Relaxed structures from a DFT study of the aqueous cleavage of the Sc-N bond of Sc(OH)2(H2O)-NHSc(OH)2(H2O) (a cluster model of ScN) by H3PO4; 3 further explicit waters

They can include metastable forms and fragments. Learned potentials proposed many of the starting structures.

An intermediate (18 H, 1 N, 13 O, 1 P and 2 Sc atoms, singlet), relaxed in B3LYP-D4 in a continuum of water:
35
pbc="F F F"
O -1.384 0.263 -3.828
Sc -0.063 0.27 -2.393
O 1.878 0.504 -1.328
O 0.533 -1.83 -2.306
N -1.416 -0.308 -0.779
Sc -0.521 -0.835 1.146
O -2.5 -1.723 1.669
O 0.442 -2.353 0.192
O -0.042 -1.648 3.156
O 0.297 2.849 0.689
P 0.38 1.733 1.729
O 1.144 0.477 1.122
O -1.014 1.059 1.979
O 1.032 2.185 3.027
O 1.403 0.703 -4.064
O 1.062 0.159 4.736
O -0.299 2.321 -1.739
H -1.26 0.441 -4.77
H 1.682 0.535 -0.332
H -0.02 -2.463 -2.788
H 0.537 -2.133 -1.317
H -1.942 -1.119 -1.119
H -2.721 -1.865 2.604
H 1.228 -2.794 0.544
H 0.383 -0.999 3.797
H 0.464 -2.473 3.214
H -3.314 -1.411 1.242
H 2.391 1.299 -1.531
H 1.059 0.967 4.135
H 2.313 1.012 -3.929
H 1.11 1.07 -4.913
H -0.072 2.535 -0.755
H 0.485 0.389 5.479
H -2.114 0.429 -0.638
H -1.143 2.756 -1.932

An intermediate (18 H, 1 N, 13 O, 1 P and 2 Sc atoms, singlet), relaxed in B3LYP-D4 in a continuum of water:
35
pbc="F F F"
O 1.844 0.486 -2.74
Sc -0.165 0.23 -2.671
O -1.042 0.388 -4.397
O -0.29 2.297 -1.946
N -1.593 -0.155 -1.055
Sc -0.688 -0.86 0.805
O -0.216 -1.315 2.91
O -0.239 -2.623 -0.055
O -2.695 -1.583 1.508
O 0.727 2.415 0.441
P 1.818 1.345 0.638
O 2.84 1.421 -0.581
O 1.145 -0.056 0.552
O 2.614 1.52 1.91
O 1.588 0.253 4.011
O -1.332 1.185 1.566
O 0.093 -1.938 -2.516
H 2.454 1.054 -1.466
H -0.636 0.545 -5.261
H 0.146 2.962 -2.501
H 0.099 2.408 -1.012
H -2.247 -0.872 -1.385
H -0.906 -1.501 3.564
H -0.796 -3.408 0.038
H -3.05 -1.273 2.356
H -3.441 -1.566 0.886
H 0.474 -0.74 3.368
H 2.393 -0.259 -3.025
H -0.635 1.809 1.204
H 2.308 -0.237 4.437
H 2.011 0.733 3.239
H -0.004 -2.304 -1.564
H -1.308 1.292 2.53
H -2.163 0.68 -0.896
H 0.893 -2.333 -2.894

The reactants' complex (18 H, 1 N, 13 O, 1 P and 2 Sc atoms, singlet), relaxed in B3LYP-D4 in a continuum of water:
35
pbc="F F F"
O -0.053 0.811 2.868
Sc -0.258 -1.113 1.938
O -0.89 -2.155 3.433
O -0.255 -2.656 0.431
N -1.837 -0.185 0.811
Sc -1.301 1.609 -0.368
O -1.017 2.615 1.401
O -3.126 2.123 -0.887
O -0.99 0.221 -2.077
O 2.871 -2.05 -3.043
P 2.163 -1.385 -1.736
O 0.671 -1.774 -1.778
O 2.37 0.106 -1.934
O 2.843 -1.962 -0.499
O 1.877 -1.156 1.715
O 0.901 1.414 -0.248
O -0.617 3.29 -1.747
H 0.756 1.091 3.321
H -1.209 -3.068 3.444
H 0.186 -3.491 0.651
H 0.12 -2.355 -0.477
H -2.559 0.124 1.471
H -2.295 -0.877 0.211
H -3.438 2.801 -1.5
H -1.788 -0.125 -2.503
H -0.353 -0.558 -1.987
H 2.83 -3.02 -3.046
H -0.431 1.626 2.326
H 1.482 0.921 -0.916
H 2.293 -1.476 0.826
H 2.422 -0.426 2.046
H -1.788 3.029 1.814
H 1.293 1.266 0.626
H -1.169 3.515 -2.512
H 0.297 3.271 -2.074
